Computed values

sulvanite-type Cu3VTe4, temperature: 600, bands: hse06, carriers: electrons, doping: 19 by strained cells' stresses (r2SCAN+rVV10) -> P-wave modulus (AMSET input) 67 GPa
altaite (PbTe), temperature: 300, bands: hse06, carriers: holes, doping: 19 by strained cells' stresses (r2SCAN+rVV10) -> P-wave modulus (AMSET input) 81 GPa
wulfenite (PbMoO4), temperature: 900, bands: hse06, carriers: electrons, doping: 19 by strained cells' stresses (r2SCAN) -> P-wave modulus (AMSET input) 110 GPa
GaSbTe (Pnma, no. 62), temperature: 600, bands: hse06, carriers: electrons, doping: 19 by strained cells' stresses (r2SCAN) -> P-wave modulus (AMSET input) 48 GPa
tantalum cobalt silicide TaCoSi (F-43m, no. 216), temperature: 600, bands: hse06, carriers: holes, doping: 19 by strained cells' stresses (r2SCAN) -> P-wave modulus (AMSET input) 387 GPa
CuAuGaAlTe4 (I-4, no. 82), temperature: 600, bands: hse06, carriers: holes, doping: 19 by strained cells' stresses (r2SCAN+rVV10) -> P-wave modulus (AMSET input) 90 GPa
copper silver phosphide CuAgP4 (P21, no. 4), temperature: 600, bands: hse06, carriers: holes, doping: 19 by strained cells' stresses (r2SCAN) -> P-wave modulus (AMSET input) 137 GPa
sodium silver indium selenide NaAgIn2Se4 (R-3m, no. 166), temperature: 600, bands: hse06, carriers: holes, doping: 19 by strained cells' stresses (r2SCAN) -> P-wave modulus (AMSET input) 81 GPa
Ag3Sn2Ge3P6 (I-43m, no. 217), temperature: 900, bands: hse06, carriers: electrons, doping: 19 by strained cells' stresses (r2SCAN) -> P-wave modulus (AMSET input) 119 GPa
KGeSb (P63mc, no. 186), temperature: 300, bands: hse06, carriers: electrons, doping: 19 by strained cells' stresses (r2SCAN+rVV10) -> P-wave modulus (AMSET input) 57 GPa
strontium platinum arsenide SrPt4As6 (R-3, no. 148), temperature: 600, bands: hse06, carriers: electrons, doping: 19 by strained cells' stresses (r2SCAN) -> P-wave modulus (AMSET input) 214 GPa
Li2HfTiIr2GeSi (P-4m2), temperature: 900, bands: hse06, carriers: holes, doping: 19 by strained cells' stresses (r2SCAN) -> P-wave modulus (AMSET input) 291 GPa
MoO3 (R-3), temperature: 900, bands: hse06, carriers: electrons, doping: 19 by strained cells' stresses (r2SCAN) -> P-wave modulus (AMSET input) 69 GPa
ScGeAsTe4 (Pnma, no. 62), temperature: 900, bands: hse06, carriers: holes, doping: 19 by strained cells' stresses (r2SCAN) -> P-wave modulus (AMSET input) 43 GPa
copper indium telluride CuIn5Te8 (I-4m2, no. 119), temperature: 600, bands: hse06, carriers: holes, doping: 19 by strained cells' stresses (r2SCAN+rVV10) -> P-wave modulus (AMSET input) 56 GPa
Zn2AuInTe4 (I-4), temperature: 600, bands: hse06, carriers: holes, doping: 19 by strained cells' stresses (r2SCAN+rVV10) -> P-wave modulus (AMSET input) 79 GPa
TlNbSe3 (P21/c), temperature: 600, bands: hse06, carriers: electrons, doping: 19 by strained cells' stresses (r2SCAN+rVV10) -> P-wave modulus (AMSET input) 59 GPa
cubic antiperovskite K3OI, temperature: 900, bands: hse06, carriers: holes, doping: 19 by strained cells' stresses (r2SCAN) -> P-wave modulus (AMSET input) 42 GPa
K2AsP (P212121), temperature: 600, bands: hse06, carriers: electrons, doping: 19 by strained cells' stresses (r2SCAN) -> P-wave modulus (AMSET input) 35 GPa
yttrium copper telluride YCuTe2 (P3m1, no. 156), temperature: 900, bands: hse06, carriers: holes, doping: 19 by strained cells' stresses (r2SCAN) -> P-wave modulus (AMSET input) 89 GPa
Cu4Pt3O8 (R-3m), temperature: 600, bands: hse06, carriers: holes, doping: 19 by strained cells' stresses (r2SCAN+U) -> P-wave modulus (AMSET input) 188 GPa
Cu3TaTe4 (P-43m), temperature: 600, bands: hse06, carriers: holes, doping: 19 by strained cells' stresses (r2SCAN) -> P-wave modulus (AMSET input) 66 GPa
intermetallic OsInGa2 (P-421m, no. 113), temperature: 300, bands: hse06, carriers: holes, doping: 19 by strained cells' stresses (r2SCAN+rVV10) -> P-wave modulus (AMSET input) 226 GPa
intermetallic Na2MgSn (P63/mmc, no. 194), temperature: 600, bands: hse06, carriers: holes, doping: 19 by strained cells' stresses (r2SCAN) -> P-wave modulus (AMSET input) 54 GPa
intermetallic K2NaAl3Sn15 (P1, no. 1), temperature: 900, bands: hse06, carriers: holes, doping: 19 by strained cells' stresses (r2SCAN+rVV10) -> P-wave modulus (AMSET input) 71 GPa
AgCu2TaTe4 (P-42m), temperature: 600, bands: hse06, carriers: holes, doping: 19 by strained cells' stresses (r2SCAN+rVV10) -> P-wave modulus (AMSET input) 57 GPa
strontium gold antimonide Sr2AuSb (Fm-3m, no. 225), temperature: 300, bands: hse06, carriers: electrons, doping: 19 by strained cells' stresses (r2SCAN+rVV10) -> P-wave modulus (AMSET input) 77 GPa
ordered SiTe0.5S0.5 (Cc, no. 9), temperature: 900, bands: hse06, carriers: holes, doping: 19 by strained cells' stresses (r2SCAN+rVV10) -> P-wave modulus (AMSET input) 48 GPa
Ag2CdSiTe4 (I-42m, no. 121), temperature: 300, bands: hse06, carriers: holes, doping: 19 by strained cells' stresses (r2SCAN+rVV10) -> P-wave modulus (AMSET input) 66 GPa
AgMgBeAlTe4 (I-4, no. 82), temperature: 300, carriers: holes, doping: 19 by DFT-r2SCAN -> P-wave modulus (AMSET input) 74 GPa
Na2In2Bi2Sb5As (P21/m), temperature: 600, bands: hse06, carriers: electrons, doping: 19 by strained cells' stresses (r2SCAN) -> P-wave modulus (AMSET input) 39 GPa
half-Heusler TiCoAs, temperature: 300, bands: hse06, carriers: holes, doping: 19 by strained cells' stresses (r2SCAN) -> P-wave modulus (AMSET input) 311 GPa